Computed values

## carbon at the Σ17 (530) symmetric grain boundary with tilt axis [001] in body-centred cubic molybdenum, solute in interstitial positions, 1.15 per nm² of boundary area
r2SCAN results
shortest carbon-molybdenum distance: 2.15 Å
Q_Bader of solute C: -1.48 e
GB expansion along the plane normal, referenced to the clean GB: 0.03 Å

## amorphous InGaZnO4 cooled from the melt at 3 K/ps, Ga atom (bonded to 4 O at 1.81 to 1.85 Å), quenched sample no. 4, free of defects
r2SCAN results
remark: such values missed their lab check; a learned potential made the glass
⁷¹Ga quadrupolar coupling constant C_Q: 27.4 MHz
quadrupolar asymmetry parameter η_Q: 0.46

## β-Si3N4, point defect V_N, charge -2, spin 1/2, on the N site with 3 Si at a mean 1.74 Å, about Cs symmetry, nucleus: Si with 4 N at 1.71 to 1.75 Å, 5.19 Å from the atom with the most spin, mean of 2 alike
HSE06 results
Voronoi spin population of the atom: 0.015 electrons
spin-up minus spin-down s occupation in the atom's PAW sphere: 0.006 electrons
net p-electron spin within the atom's projector augmented-wave sphere: 0.007 electrons
N_d↑ − N_d↓ in the atom's PAW sphere: 0.001 electrons

## defect complex of an oxygen vacancy and an added nitrogen atom near the a-Al2O3/a-InGaZn4O7 heterointerface, in the amorphous InGaZn4O7, 2.2 Å away from interface 1
HSE06 results
remark: one site in one model; the passivant doesn't stay bonded at the defect; this method missed its lab check
Fermi contact coupling of 14N at the atom carrying the most spin, charge state +4: 9.3 MHz